DFT results

| formula | symmetry | case | functional | remark | electron affinity [eV] |
|---|---|---|---|---|---|
| GaAl3BAs5 | R3m | (11-20) surface plane, 5.8 Å film | MS-PBEl | - | 4.7 |
| β-OsP4 | P-1 | (001) surface plane, 18.7 Å film | DFT (LDA) | - | 5.0 |
| BaAuSbTe3 | P2_1/m | (010) surface plane, 8.9 Å film | HSEsol | - | 3.5 |
| SnF3 | Fm-3m | (001) surface plane, 13.0 Å film | DFT-r2SCAN | - | 4.6 |
| NaO | P6_3/mmc | (11-20) surface plane, 3.7 Å film | DFT-r2SCAN | doubtful: two programs disagree under PBEsol | 0.8 |
| Ga5NP4 | Imm2 | (100) surface plane, 5.6 Å film | DFT-PBEsol | - | 4.8 |
| RhSbSe4 | - | As replacing Se (next to 1 Rh and 2 Sb) in a sheet, 1 in 24 | DFT-HSE06 | - | 5.8 |
| LuCoO3 perovskite | - | (100) surface plane, 10.8 Å film | DFT-HSE06 | - | 4.1 |
| chalcopyrite ZnSnN2 | I-42d | (110) surface, 5.0 Å film | DFT-PBEsol | - | 4.8 |
| KAgF6 | R-3m | (11-20) surface, 11.5 Å film | mBEEF | - | 8.4 |
| MgCdHg2Te4 | R3m | (11-20) surface plane, 6.9 Å film | DFT-PBEsol | - | 3.9 |
| CsIBr2 | R-3m | (10-10) surface plane, 7.4 Å film | HSE12 | - | 3.6 |
| Cs2ScAgF6 | Fm-3m | (110) surface, 6.3 Å film | DFT-HSE06 | - | 2.6 |
| K2PdS2 | Pbam | (100) surface plane, 13.6 Å film | DFT-r2SCAN | - | 3.1 |
| In2Ga3P4As | Cm | (010) surface plane, 6.0 Å film | DFT-r2SCAN | - | 4.7 |
| AgCuAl2Se4 | I-42m | (100) surface plane, 11.2 Å film | HISS+SOC | - | 4.8 |